DFT results

Within ωB97M-V//r²SCAN+rVV10, butanethiol adsorbed on β-phase Si<sub>3</sub>N<sub>4</sub> (0001) facet with areal densities [Si-H] = 6.0 nm⁻² and [NH] = 6.0 nm⁻² (1.50 nm² cell) (remark: not checked against measurements) is found to have an E<sub>ads</sub> of the molecule (negative = bound) of -0.63 eV.
Within RPBE//rev-vdW-DF2, adsorbed CO on Ru(10-11) (remark: the same calculation in rev-vdW-DF2 missed its lab check) is found to have an adsorption energy, with more negative values meaning stronger binding of -1.63 eV and a formation energy (gas-phase references: CH<sub>4</sub>, H<sub>2</sub>O, H<sub>2</sub>) of 1.09 eV.
Within ωB97M-V//ωB97X-D3(BJ), the gas-phase dissociation SiF2(OSiMe3) → SiF(OSiMe3) + F (remark: not checked against measurements) is found to have a 0 K bond dissociation energy of 4.37 eV.
Al substituting for Co at the coincidence interface of Si-terminated CoSi2(111) with Ru(0001) (one solute atom per 0.86 nm², matched at 7:13 surface cells, rotated by 5.2°, Ru strained by 2% and 2%) was studied in DFT (r2SCAN) (remark: not checked against measurements; an idealized interface, with no sites tried inside the Ru; the conductor would break within itself first), where its free-surface segregation energy from a substitutional site in bulk CoSi2 (negative if bound) (solute on the Ru fracture surface) equals -1.44 eV.
CHCHCHCHCCH adsorbed on the Al-terminated θ-CuAl<sub>2</sub>(001) surface was studied in rev-vdW-DF2, where its adsorbate net charge from Bader charge analysis equals -3.68 e, its ΔWF on adsorption, 1.46 nm² per adsorbate equals -0.04 eV and its top harmonic vibrational frequency of the adsorbed species equals 3025 1/cm.
polar orthorhombic (Pca21) Hf0.5Zr0.5O2 with Bi on 18.8% of the cation sites and compensating vacancies on 4.69% of the O sites (stress-free, one quasi-random Hf13Zr13Bi6O61 cell, single domain, axis 1 the long one and 3 along the polarization as counted from fluorite) was studied in r²SCAN+rVV10 (remark: not checked against measurements), where its effective thin-film piezoelectric constant d33,f, clamped in plane, along c equals -0.23 pm/V.
the gas-phase dissociation SnMe2Br2 → SnMe2Br + Br was studied in B2GP-PLYP-D3(BJ)//ωB97X-D3(BJ) (remark: not checked against measurements), where its 0 K bond dissociation energy equals 3.47 eV.
Within rev-vdW-DF2//r²SCAN+rVV10, the reaction Si (adatom) + Ga (top layer) → Si (top layer) + Ga (adatom) (incorporation of an adatom) on clean GaN(10-10) (1.32 nm² cell) (remark: not checked against measurements) is found to have an E<sub>inc</sub> (negative = favorable) of -1.67 eV.
Within harmonic transition-state theory on RPBE//rev-vdW-DF2, amidine formation on Ni(111) via Me-amd(ad) + CH<sub>3</sub>OH(ad) → HMe-amd(ad) + CH<sub>3</sub>O(ad) (HMe-amd: N,N'-dimethylacetamidine, Me-amd: N,N'-dimethylacetamidinate) is found to have a log10 of the forward rate constant in s⁻¹ at 200 °C, per site at unit coverages of 5.4, a log10 of the forward rate constant in s⁻¹ at 300 °C, per site at unit coverages of 6.3, a log10 of the forward rate constant in s⁻¹ at 400 °C, per site at unit coverages of 7.0 and a 300 °C reverse rate constant per site at unit coverages, log10(k/s⁻¹) of 10.2.
A Ga atom (bonded to 4 O; 2.89 Å from the defect) at an O vacancy holding two H (charge +2; as one H on metal and a hydroxyl; the missing O was bonded to 3 Ga; nearest metals Ga at 1.6 Å, Ga at 2.1 Å, Ga at 2.7 Å, Ga at 2.9 Å and In at 3.4 Å) in amorphous phase of InGaZnO<sub>4</sub> (3 K/ps quench) was studied in LAK on r²SCAN geometries (remark: such values missed their lab check; a learned potential made the glass; includes a lasting rearrangement of the glass), where its ⁷¹Ga quadrupole coupling C_Q (eQV_zz/h) equals 17.3 MHz.
[Ni(C<sub>4</sub>H<sub>4</sub>O<sub>5</sub>)(H<sub>2</sub>O)<sub>5</sub>](aq) (octahedral, triplet, ligand bound by 1 carboxyl O, protonated at alcohol O; ligand, in any protonation state: L-malate) was studied in ωB97M-V/SMD//B3LYP-D4 with no outer waters, where its intrinsic atomic orbital (IAO) charge of the Ni atom equals 1.39 e, its intrinsic atomic orbital charge on the L-malate ligand equals -1.60 e, its mean q<sub>IAO</sub> per H₂O ligand equals 0.04 e, its intrinsic atomic orbital (IAO) charge of the most positive hydrogen equals 0.433 e and its unpaired spin population on the Ni atom equals 1.78.
A metal with a share of the trapped electrons at an O vacancy holding one H (charge -1; with two electrons trapped on metals) in amorphous oxide of In and Ga in the atomic ratio 3:1 was studied in HSE06 ΔSCF on r²SCAN geometries (remark: not checked against measurements; a learned potential made the glass; without the cell's charged background, about 0.2 eV higher per unit of positive charge; most sites may ionize in a larger cell; most sites are probably less stable than at charge +1), where its ΔE<sub>B</sub>(Ga 2p) relative to the Ga average in the defect-free film (mean of 6 sites where the atom is Ga) equals -0.49 eV, its Ga 2p BE shift vs. the defect-free film's Ga mean (lowest of 6 Ga sites) equals -0.81 eV and its highest Ga 2p core-level shift among 6 Ga sites, relative to the mean Ga 2p binding energy of the defect-free film equals -0.12 eV.